Calculated properties

c-[C(CH3)(NCH3)N(CH3)SiH]* → SiHC(CH3)(NCH3)2* on Co(0001) | rev-vdW-DF2 (remark: not checked against measurements) | energy of reaction with all species adsorbed separately 0.91 eV
the reaction SiH2I2* → SiH2I* + I* on Ni/Si-terminated NiSi(111) precovered with 5.2 I per nm², 1.16 nm² cell | optB88-vdW//rev-vdW-DF2 (remark: not checked against measurements; it may split as it lands; the layer rearranges into a higher form than its reference, and a lower one may exist; an adsorbed state may be short-lived) | energy of reaction with all species adsorbed separately 0.44 eV
Si(100)-(2×1), with one Cl on each dimer atom, etch step (*Si)2(*SiCl)SnCl + Cl2(g) → (*Si)2SnCl2 + *SiCl2 (Cl2 breaking the Sn-Si dimer bond; Sn in place of the reacting Si atom), 1.18 nm² cell | RPBE//r2SCAN+rVV10 (remark: not checked against measurements; other bonds change too; the product isn't quite the equation's) | energy change on forming the product from the separated reactants -0.56 eV
GaN(0001), with three F for every four top Ga atoms, etch step *GaF + *N + HF(g) + HF(g) → *GaF-F + *N-H + HF(g), where F is shared with Ga (HF splitting its H-F bond over GaF and N, with a second HF as the proton's relay), at a site where one N atom starts bonded to Ga at 1.95, Ga at 1.97, Ga at 1.98, Ga at 1.99 Å, 1.05 nm² cell | HSE06-D3(BJ)//r2SCAN+rVV10 (remark: not checked against measurements; other bonds change too; the polar slab has an unscreened field) | energy of the separated products relative to the separated reactants -0.64 eV
Ge(111) covered by 1 ML H (one per top Ge atom), etch step (*Ge)2GeI2 → the surface without it + GeI2(g) (GeI2 leaving; once the site has reacted with 1 HI), 1.25 nm^2 surface supercell | HSE06-D3(BJ)//r2SCAN+rVV10 (remark: r2SCAN+rVV10 missed its lab check on desorption) | net reaction energy after product desorption 2.55 eV
the reaction Ni(Me-amd)2* → Ni(Me-amd)* + Me-amd* on Ni(111), Me-amd: N,N'-dimethylacetamidinate | RPBE//rev-vdW-DF2 (remark: this method puts whole depositions too far uphill) | energy of reaction with all species adsorbed separately -0.67 eV
the reaction Ir(cyclo[CCHCHCHCH])* → Ir* + cyclo[CCHCHCHCH]* on Ir(100) | rev-vdW-DF2 (remark: this method puts whole depositions too far uphill; an adsorbate's ring lies on the surface, and has nearly left its metal) | energy of reaction with all species adsorbed separately 0.23 eV
CH3CH2OH* decomposition to CH3CH2O* and H* on the (111) face of rhodium carrying 1.9 acetylacetonate groups per square nanometer, 1.57 nm² cell, acac: acetylacetonate | r2SCAN+rVV10//rev-vdW-DF2 (remark: not checked against measurements; the slab's lower magnetic state isn't used) | energy of reaction with all species adsorbed separately 0.06 eV
amorphous H12Si108 (a-Si:H, 10 at.% H), reaction Si-H + H2S → Si-SH + H2 of one molecule with one Si-H bond, representative site, Si–H bond 1.5 Å, attacked Si bound to 1 H and 3 Si, leaving H bound to 1 Si | r2SCAN on r2SCAN+rVV10 geometries (remark: the same calculation in r2SCAN+rVV10 missed its lab check on reaction energies; a learned potential made the glass; some cells of the glass have a lower form) | reaction energy E_rxn (w.r.t. the isolated molecule and bare glass, by-product outgassed, negative if downhill) 0.06 eV
clean rutile GeO2(110) surface, etch step *GeCl + HCl(g) → *GeCl-Cl + H (on 1 O) (HCl splitting its H-Cl bond; once the site has reacted with 1 HCl), supercell cross-section 1.07 nm² | rev-vdW-DF2//r2SCAN+rVV10 (remark: not checked against measurements; other bonds change too; sensitive to the slab's thickness) | energy change on forming the product from the separated reactants -1.27 eV
hydroxylated α-cristobalite SiO2(101) (single silanols, 4.9 OH/nm²), reaction O-Pd(acac)* + HCOOH → O-Pd(O2CH)* + Hacac (co-reactant's ligand exchange; following O-H* + Pd(acac)2 → O-Pd(acac)* + Hacac; the grafted Pd is bonded to one O and one OH of the surface), slab area 1.63 nm² per cell | r2SCAN+rVV10 (remark: not checked against measurements; other bonds change too) | E_rxn (non-interacting reactants to non-interacting products) 1.08 eV | energy required to desorb the gaseous product 0.69 eV
reaction SiH2I2* → SiH2I* + I* on Ni-terminated δ-Ni2Si(100) (axes b < a < c) precovered with 2.9 CH2CHCH2 per nm², cell cross-section 1.05 nm^2 | RPBE//rev-vdW-DF2 (remark: not checked against measurements; the layer rearranges into a higher form than its reference, and a lower one may exist; it may split as it lands) | energy of reaction with all species adsorbed separately -0.13 eV